Ta3PrO9 (P21/m) by DFT-r2SCAN → mh* along b 2.8 m_e, effective mass of holes at an angle of 3° to [101] 3.4 m_e, effective mass of holes at an angle of 26° to [10−1] 23 m_e
BiCoSc (F-43m) by DFT-r2SCAN → unscreened Drude plasma frequency ħω_p 2.47 eV, lowest plasmon energy 14.77 eV, solar absorptance αs (opaque) 56 %, visible light transmittance of a 10 nm film 29 %, interband ε2 averaged over 800–2500 nm 14
Ag2S (Cmcm) by DFT-r2SCAN → dNN(Ag–S) 2.42 Å
KNaO4 (P2/c) by DFT-r2SCAN → hull distance 21 meV/atom, E_coh 3.09 eV per atom, ρ_calc 2.26 g/cm^3